Simulation summary

| Formula | System | Method | Remark | Frenkel-Kontorova shear soliton energy [eV/nm] | Tensile domain-wall energy per unit length in the FK model [eV/nm] | Tensile domain wall thickness in the FK model [nm] |
|---|---|---|---|---|---|---|
| sliding parallel MoSi$_2$N$_4$ bilayer, from AbBcBbA BcCaCcB to AbBcBbA CaAbAaC stacking | P$_⊥$ = 4 GPa, sites bottom → top, anions uppercase | rev-vdW-DF2 | not checked against measurements | 2.233 | 3.740 | 8.28 |